Simulation summary

1. BeCa₂P₂ in Cmc2₁, #36: HSE06 calculated min. direct gap 1.59 eV, calculated density 2.37 g/cc, energy above the convex hull of competing phases 34 meV per atom
2. zinc-blende MgSe in F-43m: HSE06 calculated min. direct gap 3.62 eV, calculated E_gap with SO coupling 3.49 eV; vs expt.: band gap 4.05 eV (zinc blende, 300 K)
3. Al₃CrO₈Zn₂ in R-3m, #166: HSE06 calculated min. direct gap 5.19 eV
4. CuCrO₄ (copper(II) chromate) in Cmcm, #63: HSE06 calculated min. direct gap 3.40 eV, calculated density 4.09 g/cc, energy above the convex hull of competing phases 57 meV per atom
5. ZrCl₂ (zirconium dichloride) in P6₃/mmc, #194: HSE06 calculated min. direct gap 2.00 eV
6. As₂O₆Sr in P-31m, #162: r2SCAN calculated min. direct gap 4.68 eV
7. CaPdO2 in C2/m: HSE06 calculated min. direct gap 3.55 eV
8. ordered CdTe₀.₅Se₀.₅ in P-4m2, #115: HSE06 calculated min. direct gap 1.36 eV